Within PBEsol, orthorhombic Ge2 Si4 W3 [C222, orthorhombic] is found to have a formation energy of -0.2 eV/atom.
Within r²SCAN, Y2Pt2Sn [Immm] is found to have a ρ(300 K) of 33 uOhm cm.
Within HSE06, B3AlP2Sb2 [P3m1] (remark: without LO-TO splitting) is found to have a highest Γ-point phonon frequency of 784 cm⁻¹.
Within PET-MAD-S 1.6 (machine-learned potential), tetragonal Br1 Sb1 Zn2 [I$\bar{4}$2d, tetragonal] is found to have a compression modulus of 31 GPa.